Computed values

Q: What does DD-r2SCAN give for Ti<sub>Hf</sub> in zircon-type HfSiO<sub>4</sub> (total magnetic moment 0 μB for q = 0 and 1 μB for q = -1) (remark: such barriers missed their lab check, and real ones can be far lower)?
A: The Marcus capture barrier (hole capture at charge -1) is 2.50 eV.

Q: What does rev-vdW-DF2//r2SCAN+rVV10 give for the reaction Ga(OiPr)2* + F* → Ga vacancy + GaF(OiPr)2(g) at a top Ga atom (originally bonded to 5 F) on GaF<sub>3</sub>(01-12), fivefold site (lateral cell area of 2.01 nm²) (remark: not checked against measurements; a state may be metastable)?
A: The desorption energy of the etch product is 3.92 eV.

Task: estimate the DD-r2SCAN result for a vacancy of B in h-BN [P63/mmc] (net spin 1 μB at charge -2 and 0 μB at charge -3, in a metastable form at charge -2) (remark: an unsure charge correction; one vibration describes it poorly; such values missed their lab check).
Answer: Huang Rhys factor (charge -2, from the geometry of charge -3) 47, effective phonon energy (charge -2, along the -2/-3 configuration coordinate) 32 meV, Huang Rhys factor (charge -3, from the geometry of charge -2) 8.0, effective phonon energy (charge -3, along the -2/-3 configuration coordinate) 72 meV and emission width at 0 K (electron capture at charge -2) 0.37 eV

Task: estimate the rev-vdW-DF2 result for an ordered monolayer of the phosphonic acid C18H39O3P (R-PO(OH)2 → RPO3H* + ½ H2, R = octadecyl) on clean θ-TaN(0001) (Ta-terminated) (packing density 4.48 molecules/nm², 1 per supercell) (remark: not checked against measurements; the uncoated surface has a lower, rebuilt form).
Answer: reaction energy per molecule (from the uncoated surface and the gas, negative if favourable) -4.56 eV and reaction energy per area (from the uncoated surface and the gas, negative if favourable) -20.5 eV/nm²

Task: estimate the r2SCAN+rVV10 result for one Br atom on free-standing monolayer 1H-WS<sub>2</sub> with two S vacancies, one in each face and as close as they can be (at the transition state for permeation) (remark: bonds of the sheet break open; new bonds form within the sheet; an electronic state is unsure).
Answer: harmonic wavenumber of the guest with the sheet held still (highest mode) 264 cm-1 and harmonic wavenumber of the guest with the sheet held still (2nd highest mode) 263 cm-1

Q: What does hybrid DFT (HSE06) give for the Mg<sub>Ga</sub>–H<sub>i</sub> center in zincblende GaP (charge -1, spin 1/2, about Cs symmetry, nucleus: Ga with 4 P at 2.34 to 2.37 Å and 1 H at 2.61 Å, 3.88 Å from the atom with the most spin, mean of 2 alike) (remark: this charge is never the stable one; the isotropic part lacks core polarization)?
A: The principal ⁶⁹Ga hyperfine value (smallest in size) is 139 MHz, the principal ⁶⁹Ga hyperfine value (middle in size) is 140 MHz and the principal ⁶⁹Ga hyperfine value (largest in size) is 145 MHz.

Q: What does LDA on r2SCAN+rVV10 geometries give for a shorted metal-ferroelectric-metal structure of Pca2_1 HfO<sub>2</sub>(001) with W(110) as top and bottom electrodes (8 cation planes thick, bcc W strained to fit the film, abrupt single-domain model, polarization counted from cubic fluorite, with 1/2 O added and 1/2 H added for each outermost cation at its top interface, polarized toward the top interface) (remark: not checked against measurements; includes any change in the interface's reconstruction)?
A: The energy change from the stoichiometric interface (relative to O2 and H2 at 0 K, uncorrected) is -4.99 eV per OH added.

Q: What does DFT-PBEsol give for the band of the symmetric Ru-N stretch of N bonded to two C and two Ru (mixed with the motion of the slab's own bonds; one mode per cell) at the reacting site before the step NMe2* + H* → HNMe2 (earlier: HNMe2 dissociates at a bond to H) on bare (0001)-oriented Ru (lateral cell size 1.0 nm²) (remark: not checked against measurements)?
A: The infrared intensity (per cell, field normal to the surface) is 1.5 km/mol.

Task: estimate the DFT (r2SCAN) result for C on Si's site near the interface of nitrided SiO2 on the polar faces of 4H-SiC (1.1 Å into the 4H-SiC from interface 2, the C face, (000-1), of 4H-SiC against nitrided SiO2, at a site bonded to 2 C + 2 N) (remark: one site in one model; the same calculation in HSE06 missed its lab check).
Answer: effective correlation energy U (charge -2) 1.47 eV

Task: estimate the hybrid DFT (HSE06) result for Ti<sub>Al</sub> in Al<sub>2</sub>MgO<sub>4</sub> spinel (remark: this method missed its lab check).
Answer: highest stable charge 1 e and lowest stable charge -1 e

Task: estimate the DFT (LDA) result for layered La-doped Pca2₁ HfO<sub>2</sub>, La on 12.5% of cation sites filling adjacent cation planes ⊥ b in turn, with compensating vacancies on 3.12% of O sites (0 GPa, relaxed Hf<sub>28</sub>La<sub>4</sub>O<sub>62</sub> supercell, single domain, 1-axis on the long axis, 3-axis on the polarization vector as defined from cubic fluorite) (remark: not checked against measurements).
Answer: elastic constant C44 80 GPa, elastic constant C55 72 GPa and elastic constant C66 96 GPa

Task: estimate the HSE06 on r2SCAN geometries result for a Zn atom (bonded to 3 O; 3.34 Å from the defect) at interstitial H (charge +1; as a hydroxyl; nearest metals Zn at 2.4 Å, Zn at 2.4 Å, Zn at 2.6 Å, In at 2.6 Å and In at 2.9 Å) in amorphous In-Zn oxide (In:Zn = 1:3) (remark: such values missed their lab check; a learned potential made the glass).
Answer: quadrupole coupling C_Q of ⁶⁷Zn 53.9 MHz

Task: estimate the rev-vdW-DF2 result for outdiffusion of atomic fluorine at the nickel/silicon-terminated NiSi(111) surface (axes b < a < c, weakest-bound atom of a 5.2 F atoms/nm² adlayer (4 per cell), rest left on the surface, from its most stable site within 2.15 Å below the surface to its most stable surface site) (remark: not checked against measurements; metastable, as a structure with another adatom moved lies lower; a whole plane shifted sideways, so it may depend on the slab's size; the saddle leads to a state with another adatom moved).
Answer: overall barrier (without zero-point energy) 0.20 eV and zero-point correction to the barrier -0.01 eV

Task: estimate the r2SCAN molecular dynamics result for the W recoil in WSe<sub>2</sub> (2H, PKA with 6 Se neighbours, 150 atoms, T = 0 K, r2SCAN+rVV10 lattice, direction [-1 0.5 0.5 0.29], 24° from the closest bond vector, passing 1.0 Å from the Se atom 2.3 Å ahead, one run with E<sub>PKA</sub> = 35.7 eV).
Answer: distance of the struck atom from its site (at 8.6 fs) 0.52 Å, distance of the struck atom from its site (at 12.52 fs) 0.74 Å, distance of the struck atom from its site (at 19.11 fs) 1.07 Å, distance of the struck atom from its site (at 28.5 fs) 1.43 Å, distance of the struck atom from its site (at 41.65 fs) 1.87 Å and distance of the struck atom from its site (at 63.11 fs) 2.46 Å

Q: What does r2SCAN+rVV10 give for single Sr atom on freestanding 1T-TiS<sub>2</sub> monolayer with one S vacancy in the top S layer (remark: not checked against measurements)?
A: The barrier to pass through the sheet from where it lands (from above) is 3.19 eV and the barrier to pass through the sheet from where it lands (from below) is 3.31 eV.

Task: estimate the HSE06 on r2SCAN geometries result for an O atom (bonded to 4 In; 3.43 Å from the defect) at an O vacancy (charge +2; the missing O was bonded to 4 In; nearest metals In at 2.1 Å, In at 2.2 Å, In at 2.4 Å, In at 2.6 Å and In at 3.5 Å) in amorphous InGaO_x (In/Ga = 3/1) (remark: such values missed their lab check; a learned potential made the glass; the structure isn't a minimum in HSE06).
Answer: quadrupole coupling C_Q of ¹⁷O -2.33 MHz

Task: estimate the ωB97M(2) with measured sublimation enthalpies and rev-vdW-DF2's formation energy of the solid result for the balanced reaction MoBr<sub>4</sub>(g) + 10/3 SiH<sub>3</sub>N(CH<sub>3</sub>)<sub>2</sub>(g) → MoSi<sub>2</sub>(s) + 4/3 SiBr<sub>3</sub>N(CH<sub>3</sub>)<sub>2</sub>(g) + 2 CH<sub>3</sub>NCH<sub>2</sub>(g) + 6 H<sub>2</sub>(g) (remark: the same calculation in ωB97M-V missed its lab check).
Answer: reaction enthalpy at 298 K -2.30 eV

Task: estimate the r2SCAN molecular dynamics result for the Ga recoil in GaN [P6<sub>3</sub>mc] (192-atom wurtzite supercell at 0 K, primary knock-on atom bound to 4 N, impulse approx. 3° from [11-20] and 33° from aiming at a bonded neighbour, launch line offset 0.2 Å from the Ga atom 3.2 Å ahead) (remark: not checked against measurements).
Answer: energy stored in the relaxed damage (after a recoil of 74 eV) 8.15 eV

Q: What does r2SCAN+rVV10 with HSE06 band edges give for C<sub>Cd</sub> in ordered Mg<sub>0.75</sub>Cd<sub>0.25</sub>Te [P-43m] (chemically ordered alloy) (remark: spin-orbit coupling matters here, and is left out; a charge may not be stable; the host's gap may be too narrow)?
A: The transition level above valence band (0/-1) is 2.24 eV, the transition level below conduction band (0/-1) is 0.52 eV, the transition level above valence band (-1/-2) is 2.44 eV and the transition level below conduction band (-1/-2) is 0.31 eV.

Q: What does optB86b-vdW on r2SCAN geometries give for Ir dissolved in Nb [Im-3m] (remark: the same calculation in r2SCAN missed its lab check on differences between solutes)?
A: The equilibrium activation energy of diffusion by vacancies, from its most stable site is 4.43 eV.

Q: What does DD-RSH-CAM give for Au<sub>C</sub> in Si<sub>2</sub>CN<sub>4</sub> [Aea2]?
A: The distance from the Au atom to its nearest neighbour, N (charge -3) is 2.01 Å and the displacement of the Au atom from the lattice site (charge -3) is 0.82 Å.

Q: What does HSE06-D3(BJ)//r2SCAN+rVV10 give for the reaction O-H* + O-Al(NMe2)2* → (O)2Al(NMe2)* + HNMe2 (later ligand exchange; following O-H* + Al(NMe2)3 → O-Al(NMe2)2* + HNMe2; the grafted Al is bonded to one O and one OH of the surface) on amorphous SiO<sub>2</sub> with a surface OH density of 4.1 nm⁻² (periodic cell with a 1.45 nm² cross section) (remark: not checked against measurements; one patch of a glass that a learned potential made)?
A: The reaction energy (to the separated products, at the best site found) is 0.59 eV.

Task: estimate the r2SCAN with semicore states result for an O atom (bonded to 2 In and 2 Zn at 1.95 to 2.34 Å) in amorphous In-Zn oxide (In:Zn = 1:1) (defect-free, quenched sample 5) (remark: such values missed their lab check; a learned potential made the glass).
Answer: quadrupole coupling C_Q of ¹⁷O -3.46 MHz

Task: estimate the B3LYP-D4/C-PCM result for the first transition state in the aqueous cleavage of the Si-O bond of Si(OSiH3)2(OH)-OH (a cluster model of SiO2) by water (3 further explicit waters, in pure water, associative path; at this point: Si-O forms).
Answer: Si-O distance (bond to the leaving group) 1.646 Å, magnitude of the imaginary frequency 119 cm-1, Si-O distance (forming bond) 2.272 Å and angle between the forming bond and the bond to the leaving group 81 degrees